Simulation summary

[HISS] Mg5Ta3N8 [R-3m], neutral vacancy on the Mg sublattice (V(Mg)) (site 1 of 3), 32-atom supercell: DOS near E_F (about ±0.4 eV) = 0.000 states/eV per atom
[SevenNet-l3i5 (machine-learned potential)] Hf3Ti2NbO10 [Cm], neutral vacancy on the Hf sublattice (V(Hf)) (site 1 of 3), 48-atom cell, μ_i = μ_i(pure element): E_f = 2.45 eV
[r2SCAN] Mg2Cr2O7 [C2/m]: unit-cell edge length a = 6.115 Å, b lattice parameter = 8.717 Å, lattice parameter c = 4.916 Å, mass density = 3.413 g cm⁻³, average distance from each atom to its closest neighbor = 1.766 Å, lattice angle β of the conventional cell = 100.7 °
[r2SCAN+rVV10] double perovskite Ba2YSbO6 [Fm-3m], Mo substituting for Sb, 1 in 4 (remark: doubtful: the run may have ended in a false, metastable or unconverged electronic or spin state): energy of substitution = -0.86 eV
[PBEsol] RuSn8 [P-62m]: formation energy per atom = -0.07 eV/atom
[r2SCAN+SOC] AuCu4Zn4 [I4/mmm] (remark: doubtful: it includes the strain energy of another functional's geometry): formation energy per atom = -0.10 eV/atom
[PBEsol] Sc5Si2Sb [Fmmm], substitutional Hf on the Sc site (Hf(Sc)) (9-fold site), 1 in every 20 substituted: DOS near E_F (about ±0.4 eV) = 1.200 states/eV per atom
[PBEsol] Ag4Cu3 (001) surface [C2/m], thickness t = 7.5 Å: electron work function = 4.23 eV
[LDA] Zr3NbTe8 [R-3m], sheet, 1 layer: calculated bandgap energy = 0.00 eV
[HISS] YSiTe3, neutral Si on the Te site (Si(Te)) in a sheet, 40-atom supercell: conduction band minimum below the vacuum level = 4.65 eV
[HSE06] Ca2CuN2 [I4/mmm], substitutional Ag on the Cu site (Ag(Cu)), 1 in every 9 substituted: DOS near E_F (about ±0.4 eV) = 0.453 states/eV per atom
[HSE06] MgIr4 [I4/m], (110) surface, 4.3 Å film: electron work function = 4.79 eV